SmPd2Ge2 (I4/mmm) | r2SCAN meta-GGA | RMS Fermi speed: 0.70 ×10⁶ m/s | electron–phonon coupling-weighted log-average phonon energy ħω_log: 11 meV | root-mean-square phonon energy ħω_2 weighted by electron–phonon coupling: 14 meV | λ⟨ω²⟩: 99 meV² | λ-weighted median phonon energy: 10 meV | maximum phonon energy: 32 meV
Nb2SnC MAX phase (P63/mmc) | PBEsol + SOC | RMS Fermi speed: 0.65 ×10⁶ m/s | electron–phonon coupling-weighted log-average phonon energy ħω_log: 23 meV | root-mean-square phonon energy ħω_2 weighted by electron–phonon coupling: 35 meV | λ⟨ω²⟩: 490 meV² | λ-weighted median phonon energy: 22 meV | maximum phonon energy: 81 meV
Rb (Im-3m) | r2SCAN meta-GGA | RMS Fermi speed: 0.79 ×10⁶ m/s | electron–phonon coupling-weighted log-average phonon energy ħω_log: 3.7 meV | root-mean-square phonon energy ħω_2 weighted by electron–phonon coupling: 4.4 meV | λ⟨ω²⟩: 1.9 meV² | λ-weighted median phonon energy: 4.5 meV | maximum phonon energy: 6 meV
Sc4SbTe3 (I4/mmm, tetragonal) | r2SCAN meta-GGA | RMS Fermi speed: 0.53 ×10⁶ m/s | electron–phonon coupling-weighted log-average phonon energy ħω_log: 14 meV | root-mean-square phonon energy ħω_2 weighted by electron–phonon coupling: 16 meV | λ⟨ω²⟩: 100 meV² | λ-weighted median phonon energy: 15 meV | maximum phonon energy: 27 meV
Zr5Ni4Al (P4/m, tetragonal) | r2SCAN meta-GGA | RMS Fermi speed: 0.28 ×10⁶ m/s | electron–phonon coupling-weighted log-average phonon energy ħω_log: 12 meV | root-mean-square phonon energy ħω_2 weighted by electron–phonon coupling: 16 meV | λ⟨ω²⟩: 120 meV² | λ-weighted median phonon energy: 14 meV | maximum phonon energy: 37 meV
SmAuSb2 (P4/nmm) | r2SCAN meta-GGA | RMS Fermi speed: 0.79 ×10⁶ m/s | electron–phonon coupling-weighted log-average phonon energy ħω_log: 9.3 meV | root-mean-square phonon energy ħω_2 weighted by electron–phonon coupling: 12 meV | λ⟨ω²⟩: 66 meV² | λ-weighted median phonon energy: 11 meV | maximum phonon energy: 19 meV
CoTe2 (P-3m1) | PBEsol + SOC | RMS Fermi speed: 0.59 ×10⁶ m/s | electron–phonon coupling-weighted log-average phonon energy ħω_log: 12 meV | root-mean-square phonon energy ħω_2 weighted by electron–phonon coupling: 16 meV | λ⟨ω²⟩: 120 meV² | λ-weighted median phonon energy: 12 meV | maximum phonon energy: 31 meV
hafnium tin carbide MAX phase (P63/mmc, hexagonal) | r2SCAN meta-GGA | RMS Fermi speed: 0.69 ×10⁶ m/s | electron–phonon coupling-weighted log-average phonon energy ħω_log: 18 meV | root-mean-square phonon energy ħω_2 weighted by electron–phonon coupling: 29 meV | λ⟨ω²⟩: 340 meV² | λ-weighted median phonon energy: 16 meV | maximum phonon energy: 75 meV
beta-LiSn | PBEsol + SOC | RMS Fermi speed: 0.86 ×10⁶ m/s | electron–phonon coupling-weighted log-average phonon energy ħω_log: 11 meV | root-mean-square phonon energy ħω_2 weighted by electron–phonon coupling: 16 meV | λ⟨ω²⟩: 110 meV² | λ-weighted median phonon energy: 9.2 meV | maximum phonon energy: 36 meV
Zr4C3O (Cmmm) | r2SCAN meta-GGA | RMS Fermi speed: 0.73 ×10⁶ m/s | electron–phonon coupling-weighted log-average phonon energy ħω_log: 37 meV | root-mean-square phonon energy ħω_2 weighted by electron–phonon coupling: 47 meV | λ⟨ω²⟩: 870 meV² | λ-weighted median phonon energy: 36 meV | maximum phonon energy: 81 meV
Sm3Rh2 (R-3, rhombohedral) | r2SCAN meta-GGA | RMS Fermi speed: 0.25 ×10⁶ m/s | electron–phonon coupling-weighted log-average phonon energy ħω_log: 7.8 meV | root-mean-square phonon energy ħω_2 weighted by electron–phonon coupling: 9.2 meV | λ⟨ω²⟩: 46 meV² | λ-weighted median phonon energy: 7.7 meV | maximum phonon energy: 18 meV
TbSnGe (Cmcm, orthorhombic) | r2SCAN meta-GGA | RMS Fermi speed: 0.78 ×10⁶ m/s | electron–phonon coupling-weighted log-average phonon energy ħω_log: 12 meV | root-mean-square phonon energy ħω_2 weighted by electron–phonon coupling: 14 meV | λ⟨ω²⟩: 94 meV² | λ-weighted median phonon energy: 13 meV | maximum phonon energy: 25 meV